Computed values

GGA-PBEsol predicts that Ta3Nb3CN5 (Cm, #8) (+1.6% biaxial strain parallel to (001)) has a density of states within about 0.4 eV of the Fermi energy of 0.282 states/eV per atom, an E_strain of 10.96 meV atom⁻¹ and a half-trace of the in-plane stress tensor (compression negative) of 10.38 GPa.
GGA-PBEsol predicts that Sr3Nb2ZrO9 (P-3m1, #164) has a density of states within about 0.4 eV of the Fermi energy of 0.220 states/eV per atom.